Computed values

Within r²SCAN, AgNi6Y12(110) [Im-3, No. 204] (remark: on (110), C next to Y, H to Ni and Y) is found to have a dissociation barrier of adsorbed CH4 (r2SCAN) of 0.82 eV, a r2SCAN activation energy for CH4 dissociation from the gas phase of 0.623 eV, a r2SCAN final-state (FS) energy of CH4 split into neighbouring adsorbates of -1.19 eV and an energy of the CH4 dissociation transition state with the r2SCAN functional of 0.62 eV.
Within r²SCAN, NbPtSi(210) [Pnma, No. 62] (remark: on (210), next to Nb) is found to have a dissociation barrier of adsorbed CH4 (r2SCAN) of 0.95 eV, a r2SCAN activation energy for CH4 dissociation from the gas phase of 0.669 eV and an energy of the CH4 dissociation transition state with the r2SCAN functional of 0.67 eV.
Within r²SCAN, CoNb4Si(211) [P4/mcc, No. 124] (remark: on (211), next to Nb) is found to have a dissociation barrier of adsorbed CH4 (r2SCAN) of 0.59 eV, a r2SCAN activation energy for CH4 dissociation from the gas phase of 0.223 eV, a r2SCAN final-state (FS) energy of CH4 split into neighbouring adsorbates of -0.63 eV and an energy of the CH4 dissociation transition state with the r2SCAN functional of 0.22 eV.
Within r²SCAN, Eu2O4V(100) [I4/mmm, No. 139] (remark: on (100), C next to V, H to O and V) is found to have a dissociation barrier of adsorbed CH4 (r2SCAN) of 0.98 eV, a r2SCAN activation energy for CH4 dissociation from the gas phase of 0.781 eV and an energy of the CH4 dissociation transition state with the r2SCAN functional of 0.78 eV.
Ga2S2Te(110) [I41md, No. 109] was studied in r²SCAN (remark: on (110), C next to Ga, H to Ga and S), where its dissociation barrier of adsorbed CH4 (r2SCAN) equals 1.48 eV, its r2SCAN activation energy for CH4 dissociation from the gas phase equals 1.382 eV and its energy of the CH4 dissociation transition state with the r2SCAN functional equals 1.38 eV.
The (010) surface of Cu3AsSeS3 [Cm] was studied in r²SCAN (remark: on (010), C next to Cu, H to S), where its dissociation barrier of adsorbed CH4 (r2SCAN) equals 2.27 eV, its r2SCAN activation energy for CH4 dissociation from the gas phase equals 2.11 eV, its r2SCAN final-state (FS) energy of CH4 split into neighbouring adsorbates equals 1.25 eV and its energy of the CH4 dissociation transition state with the r2SCAN functional equals 2.11 eV.
Within r²SCAN, the (211) surface of Nb3Sb [Pm-3n] (remark: on (211), next to Nb) is found to have a dissociation barrier of adsorbed CH4 (r2SCAN) of 0.60 eV, a r2SCAN activation energy for CH4 dissociation from the gas phase of 0.292 eV, a r2SCAN final-state (FS) energy of CH4 split into neighbouring adsorbates of -0.96 eV and an energy of the CH4 dissociation transition state with the r2SCAN functional of 0.29 eV.
Within r²SCAN, AgAlHg2S4(001) [I-42m, No. 121] (remark: on (001), C next to Hg, H to S) is found to have a dissociation barrier of adsorbed CH4 (r2SCAN) of 2.38 eV, a r2SCAN activation energy for CH4 dissociation from the gas phase of 2.298 eV, a r2SCAN final-state (FS) energy of CH4 split into neighbouring adsorbates of 0.70 eV and an energy of the CH4 dissociation transition state with the r2SCAN functional of 2.30 eV.
The (001) surface of Tb3Ni2B2N3 [I4/mmm] was studied in r²SCAN (remark: on the second side of (001), C next to Tb, H to N and Tb), where its dissociation barrier of adsorbed CH4 (r2SCAN) equals 0.93 eV, its r2SCAN activation energy for CH4 dissociation from the gas phase equals 0.806 eV and its energy of the CH4 dissociation transition state with the r2SCAN functional equals 0.81 eV.
pyrochlore Bi2Ir2O7(111) was studied in r²SCAN (remark: on the first side of (111), C next to Ir, H to Ir and O), where its dissociation barrier of adsorbed CH4 (r2SCAN) equals 0.86 eV, its r2SCAN activation energy for CH4 dissociation from the gas phase equals 0.568 eV and its energy of the CH4 dissociation transition state with the r2SCAN functional equals 0.57 eV.
Within r²SCAN, Ir2Nd2O7(111) [Fd-3m, No. 227] (remark: on the first side of (111), C next to Ir, H to Ir and O) is found to have a dissociation barrier of adsorbed CH4 (r2SCAN) of 0.80 eV, a r2SCAN activation energy for CH4 dissociation from the gas phase of 0.539 eV and an energy of the CH4 dissociation transition state with the r2SCAN functional of 0.54 eV.
The (11-20) surface of Ca9Si5 [P63/m] was studied in r²SCAN (remark: on (11−20), C next to Ca, H to Ca and Si), where its dissociation barrier of adsorbed CH4 (r2SCAN) equals 0.68 eV, its r2SCAN activation energy for CH4 dissociation from the gas phase equals 0.524 eV, its r2SCAN final-state (FS) energy of CH4 split into neighbouring adsorbates equals -0.58 eV and its energy of the CH4 dissociation transition state with the r2SCAN functional equals 0.52 eV.
Within r²SCAN, Ag2HgSe3SiTe(010) [Cm, No. 8] (remark: on (010), C next to Ag, H to Ag and Se) is found to have a dissociation barrier of adsorbed CH4 (r2SCAN) of 1.97 eV, a r2SCAN activation energy for CH4 dissociation from the gas phase of 1.847 eV and an energy of the CH4 dissociation transition state with the r2SCAN functional of 1.85 eV.
Within r²SCAN, HgInY(10-12) [P63mc, No. 186] (remark: on the In side of (10−12), C next to Y, H to Hg and Y) is found to have a dissociation barrier of adsorbed CH4 (r2SCAN) of 1.16 eV, a r2SCAN activation energy for CH4 dissociation from the gas phase of 0.889 eV and an energy of the CH4 dissociation transition state with the r2SCAN functional of 0.89 eV.
The (001) surface of Y2Rh2Ga [Immm] was studied in r²SCAN (remark: on (001), C next to Y, H to Rh and Y), where its dissociation barrier of adsorbed CH4 (r2SCAN) equals 1.02 eV, its r2SCAN activation energy for CH4 dissociation from the gas phase equals 0.89 eV, its r2SCAN final-state (FS) energy of CH4 split into neighbouring adsorbates equals -0.01 eV and its energy of the CH4 dissociation transition state with the r2SCAN functional equals 0.89 eV.